Within HSE06-D3(BJ)//r2SCAN+rVV10 with a CCSD(T) cluster correction, the reaction O-AlEt2* + H2 → O-AlHEt* + C2H6 (co-reactant's ligand exchange; following O-H* + AlEt3 → O-AlEt2* + C2H6; the grafted Al is bonded to one O and one OH of the surface) on hydroxylated α-cristobalite SiO₂(101) (single silanols, 4.9 OH/nm²) (slab area 1.63 nm² per cell) (remark: r2SCAN+rVV10 missed its lab check on barriers) is found to have an activation barrier (from the adsorbed state) of 1.84 eV, a transition-state energy (relative to the separated reactants) of 1.76 eV and a reverse barrier (from the adsorbed products) of 1.63 eV. The etch step Cl2(g) → Cl (on a further I) + Cl (on the site's own Ge), with none of the surface's bonds parted, and I-I formed (the first reaction of Cl2 near the Ge-Ge dimer bond of (*Ge)2(*GeI)GeI) on Ge(100)-(2×1), with one I on each dimer atom (1.28 nm² cell) was studied in HSE06-D3(BJ)//r2SCAN+rVV10 (remark: r2SCAN+rVV10 missed its lab check on barriers; a lower path may exist; another bond may react more easily), where its activation barrier (from the adsorbed state) equals 1.19 eV, its transition-state energy (relative to the separated reactants) equals 0.93 eV, its reverse barrier equals 0.57 eV and its overall barrier (largest rise from any state to a later one) equals 1.19 eV.